HSE06 predicts that SnPtS₂Te₂ [P2/m, #10] has a computed smallest direct gap of 0.704 eV. mBEEF gives PbGe₃ [P4̄m2, #115] a density of states within about 0.2 eV of the Fermi level of 0.079 states/eV per atom. HSE06@PBE predicts that In₂AlN₃ [P3m1, #156] (+1.5% axial strain along [0001] at fixed cross-section) has a computed band gap of 1.19 eV. PBEsol predicts that rutile NiF2 [P42/mnm] has a lattice constant a of 4.637 Å, a lattice constant c of 3.043 Å, a density of 4.908 g/cm³ and a mean distance to the nearest neighbour of 1.984 Å. Measurements on it find a = 4.65, c = 3.08 Å (rutile) and a density of 4.72 g/cm³ (pycnometry in benzene).